formula; case; method; Hirshfeld spin population on the phenoxo ligand
gaseous SiCl3(OPh)⁺; doublet, cation of: trichloro(phenoxy)silane; ωB97X-D3(BJ); 0.98